First-principles data

Q: What does PBEsol+DMFT give for As4Ca2Ni3Pd (P-4m2)?
A: The long-time d-shell moment in the paramagnet (maximum over sites) is 0.186 Bohr magnetons and the largest equal-time local magnetic moment of any d shell is 1.004 Bohr magnetons.

Task: estimate the PBEsol+DMFT result for a (1 0 0)-oriented surface of AgAuMn (I4mm) (t_film = 8.3 Å).
Answer: long-time d-shell moment in the paramagnet (maximum over sites) 3.965 Bohr magnetons and largest equal-time local magnetic moment of any d shell 4.014 Bohr magnetons

Task: estimate the PBEsol+DMFT result for a (1 0 0)-oriented surface of ordered Ba0.5Sr0.5RuO3 (I-42m) (t_film = 5.6 Å).
Answer: long-time d-shell moment in the paramagnet (maximum over sites) 1.381 Bohr magnetons and largest equal-time local magnetic moment of any d shell 1.987 Bohr magnetons

Task: estimate the PBEsol+DMFT result for the V_Fe^× defect in FeIr2 (P2_1/m) (supercell of 24 atoms).
Answer: long-time d-shell moment in the paramagnet (maximum over sites) 1.551 Bohr magnetons and largest equal-time local magnetic moment of any d shell 2.296 Bohr magnetons

Q: What does PBEsol+DMFT give for the (100) surface of YNi2SiP (I4mm) (5.8 Å film)?
A: The long-time d-shell moment in the paramagnet (maximum over sites) is 0.108 Bohr magnetons, the largest equal-time local magnetic moment of any d shell is 0.994 Bohr magnetons and the quasiparticle mass enhancement is 1.188.

Q: What does PBEsol+DMFT give for an atomically thin sheet of Te2V3 (I4/mmm) (number of layers: 1)?
A: The long-time d-shell moment in the paramagnet (maximum over sites) is 0.222 Bohr magnetons, the largest equal-time local magnetic moment of any d shell is 1.938 Bohr magnetons and the quasiparticle mass enhancement is 1.302.

Task: estimate the PBEsol+DMFT result for the Si_Sn defect in Pd9Sn2V (P4/mmm) (1 in every 4 substituted).
Answer: long-time d-shell moment in the paramagnet (maximum over sites) 1.703 Bohr magnetons and largest equal-time local magnetic moment of any d shell 2.414 Bohr magnetons

Task: estimate the PBEsol+DMFT result for the Cl_N defect (site 1 of 5) in MoN5TaW3 (P3m1) (1 in every 20 substituted).
Answer: long-time d-shell moment in the paramagnet (maximum over sites) 0.103 Bohr magnetons and largest equal-time local magnetic moment of any d shell 1.717 Bohr magnetons

Q: What does PBEsol+DMFT give for OsFeP2 (Pmc21)?
A: The long-time d-shell moment in the paramagnet (maximum over sites) is 0.148 Bohr magnetons, the largest equal-time local magnetic moment of any d shell is 1.594 Bohr magnetons and the quasiparticle mass enhancement is 1.249.

Task: estimate the PBEsol+DMFT result for Ba2F6Ni (P-3m1).
Answer: long-time d-shell moment in the paramagnet (maximum over sites) 1.929 Bohr magnetons and largest equal-time local magnetic moment of any d shell 1.947 Bohr magnetons

Task: estimate the PBEsol+DMFT result for Ti2MoMn3 (P4/mmm).
Answer: long-time d-shell moment in the paramagnet (maximum over sites) 0.357 Bohr magnetons, largest equal-time local magnetic moment of any d shell 1.896 Bohr magnetons and quasiparticle mass enhancement 1.358

Task: estimate the PBEsol+DMFT result for the (11-20) surface of V4GeSiN2 (P-6m2) (4.4 Å film).
Answer: long-time d-shell moment in the paramagnet (maximum over sites) 0.412 Bohr magnetons, largest equal-time local magnetic moment of any d shell 1.859 Bohr magnetons and quasiparticle mass enhancement 1.371

Q: What does PBEsol+DMFT give for the In_Ir defect in Al3Co2Ir (P4/mmm) (1 in every 4 substituted)?
A: The long-time d-shell moment in the paramagnet (maximum over sites) is 0.297 Bohr magnetons and the largest equal-time local magnetic moment of any d shell is 1.340 Bohr magnetons.

Q: What does PBEsol+DMFT give for Hf substituting for Mn in MnGa4 (R-3m) (1 in 6)?
A: The long-time d-shell moment in the paramagnet (maximum over sites) is 0.498 Bohr magnetons and the largest equal-time local magnetic moment of any d shell is 1.968 Bohr magnetons.

Q: What does PBEsol+DMFT give for the Va_Pt^× defect (site 1 of 4) in AuPt9V2 (P4/mmm) (supercell of 24 atoms)?
A: The long-time d-shell moment in the paramagnet (maximum over sites) is 0.607 Bohr magnetons and the largest equal-time local magnetic moment of any d shell is 1.940 Bohr magnetons.

Task: estimate the PBEsol+DMFT result for the V_N^× defect (site 1 of 6) in N6Ta3TiW2 (P3m1) (supercell of 48 atoms).
Answer: long-time d-shell moment in the paramagnet (maximum over sites) 0.199 Bohr magnetons and largest equal-time local magnetic moment of any d shell 1.438 Bohr magnetons